Calculated properties

When an N atom (in C2H11AlHfN3; bonded to H, Al and Hf; donating an H bond to N) of the adsorbed product of the step Hf-N-H* + AlMe3 → Hf-N-AlMe2* + CH4 (earlier: HfCl4 binds at N-H and loses Cl as HCl, then NH3 replaces the grafted group's Cl with NH2, releasing HCl (three times)) on (0001) surface of β-Si3N4 with NH2 and NH coverages of 6.0 and 6.0 nm⁻² (adsorbed at a surface density of 0.67 × 10¹⁴ per cm²) is calculated with HSE06 ΔSCF on r²SCAN+rVV10 geometries (remark: not checked against measurements; the product may have lower forms), the shift in N 1s core ionisation energy relative to nitrogen attached to 3 H in NH3 gas is -6.16 eV.

When an N atom (in N2O; bonded to N and O) of reacted N2O (turned into CH3N2O (with CH3 from the slab, on Si)) on α-cristobalite SiO2(101) with 4.9 Si-CH3 per nm² (coverage 0.61 per nm²) is calculated with PBEsol ΔSCF on r²SCAN+rVV10 geometries (remark: not checked against measurements; other products may be lower; less sure, as electrons probably drifted into a level that the hole pulls down), the core-level N 1s binding-energy shift (relative to N bonded to N and O in gaseous N2O) is -5.41 eV.

When a silicon dopant on a hafnium site neighboring a nitrogen interstitial defect in monoclinic HfO2 (charge +3, atom: N with 3 O at 1.37 to 1.44 Å, 1 Si at 1.87 Å and 1 Hf at 2.76 Å, part of the defect) is calculated with PBEsol ΔSCF on r²SCAN geometries (remark: such values missed their lab check), the N 1s core-level shift with respect to N_O in the -1 charge state is 10.18 eV.

When an N atom (in C6H18N3Si; bonded to 2 C and Si; one of 3 alike) of reacted SiH(NMe2)3 (split into C6H18N3Si (on O) and H (on Ru)) on Ru(0001) surface with a 1/4 ML p(2×2) oxygen adlayer in hcp hollow sites (adsorbed at a surface density of 0.99 × 10¹⁴ per cm²) is calculated with RPBE ΔSCF on r²SCAN+rVV10 geometries (remark: not checked against measurements; other products may be lower; the hole is probably overscreened in this small cell), the EB(N 1s) + Φ(adsorbate-free surface) − EB(N 1s, N bonded to 2 C and Si in gas-phase SiH(NMe2)3) is 0.24 eV.

We ran r²SCAN ΔSCF on an arsenic dopant on a nitrogen site neighboring a hydrogen interstitial defect in wurtzite GaN [P63mc] (charge -1, atom: N with 4 Ga at 1.91 to 1.99 Å, 2.4 Å from the defect) (remark: such values missed their lab check) and found that its ΔEB(N 1s) relative to the perfect crystal is -0.95 eV, its N 1s initial-state CLS vs. defect-free bulk is -0.90 eV and its final-state term of the N 1s CLS (referenced to the defect-free bulk) is -0.05 eV.

We ran r²SCAN ΔSCF on a boron dopant on a silicon site neighboring a hydrogen interstitial defect in sinoite (Si2N2O) (charge 0, atom: N with 1 B at 1.49 Å and 2 Si at 1.74 to 1.75 Å, 1.5 Å from the defect) (remark: such values missed their lab check) and found that its ΔEB(N 1s) relative to the perfect crystal is 0.12 eV, its N 1s initial-state CLS vs. defect-free bulk is 0.19 eV and its final-state term of the N 1s CLS (referenced to the defect-free bulk) is -0.07 eV.

We ran HSE06 ΔSCF on r²SCAN geometries on N on Si's site next to interstitial O in diamond cubic Si [Fd-3m] (charge -1, atom: N with 3 Si at 1.78 to 1.84 Å, part of the defect) (remark: such values missed their lab check; one k-point can split like atoms by about 0.3 eV) and found that its N 1s core-level shift with respect to N_Si in the -1 charge state is -0.04 eV.

We ran r²SCAN ΔSCF on N on O's site next to interstitial H in monoclinic ZrO2 [P21/c] (charge +2, on the O site with 3 Zr at 2.05 to 2.16 Å, atom: N with 1 H at 1.02 Å, 1 O at 1.48 Å and 2 Zr at 2.18 to 2.30 Å, part of the defect) (remark: such values missed their lab check) and found that its N 1s core-level shift with respect to N_O in the -1 charge state is 4.51 eV, its N 1s initial-state CLS vs. N_O (q = -1) is 3.66 eV and its final-state contribution to the N 1s core-level shift relative to N on the O site in charge state -1 is 0.85 eV.